Simulation summary

PBE+D4 predicts that P [Cmce] has a calculated band gap of 0.00 eV. In experiments on it, the band gap is 0.34 eV (black phosphorus, orthorhombic, direct, approximate). GGA-PBEsol gives magnesium mercury sulfide (MgHgS2) [R3m] a volume of 24.0 Å³/atom. PBE+U predicts that CaVGeO5 [C2/c] has a lattice constant a of 6.762 Å, a lattice constant b of 8.953 Å, a lattice constant c of 7.135 Å and a β of the conventional cell of 113.8 °. PET-OMat-S (machine-learned potential) gives antiperovskite Ti3TlN a volume of 15.0 Å³/atom. GGA-PBEsol predicts that YInN2 [Cm] has a mean distance from the Y site to its 6 nearest neighbours of 2.385 Å. rev-vdW-DF2 gives magnesium zinc oxide (MgZnO2) [P4mm] a volume of 15.4 Å³/atom. LDA gives PbSi2CGe2 [P3m1] (biaxially strained by -0.8% in the (0001) plane) a density of states within about 0.2 eV of the Fermi level of 0.270 states/eV per atom. GGA-PBEsol gives TaNbO5 [I4mm] an electron effective mass of 0.38 m_e.